DFT results

Calculations on a rock-salt magnesium monosulfide(001) slab (Fm-3m, #225) (film 10.4 angstroms in thickness) with PW91 yield an EA of 2.7 eV.
Calculations on a B1 sodium bromide(001) slab (film 12.1 angstroms in thickness) with HSE06@PBE yield an IP of 7.3 eV.
With PBE, we obtain for CaNiPI (R3m, #160) an electronic density of states near the Fermi level (within about 0.2 eV) of 0.812 states/eV per atom, a spin polarization P close to the Fermi level of 5.02 % and a maximum atom-resolved spin moment of 0.307 μ_B.
With SevenNet-0 (machine-learned potential), we obtain for Al2WMo3 (P2/m) a Debye temperature (elastic) of 197.1 K.
With PBEsol, we obtain for a PbSb2O6-type calcium metaantimonate(11-20) slab (film 5.3 angstroms in thickness) an average nearest-neighbor distance of 1.963 angstrom, a distance between the top and bottom atomic planes of the slab of 4.568 angstrom and a minimum interatomic distance of 1.858 angstrom.
Calculations on Cs4WSeO6 (P3, #143) with LDA yield a cell parameter a of 6.564 angstrom, a lattice parameter c of 7.876 angstrom, a crystallographic density D_x of 5.030 g/cm3, an average nearest-neighbor distance of 2.162 angstrom and a mean separation ⟨d⟩ between cesium and its 6 closest neighbors of 3.074 angstrom.
With PBE, we obtain for a thin (010)-oriented layer of TaNbN2 (~12 Å thick, indexed on the ordered crystal's axes, outermost N replaced by C) an electronic density of states near the Fermi level (within about 0.2 eV) of 0.341 states/eV per atom.
With PET-MAD-S 1.6+D3(BJ) (machine-learned potential), we obtain for a Sc3InAlN5(010) slab (Cm, #8) (film 4.5 angstroms in thickness) a surface energy σ of 1.4 J/m2.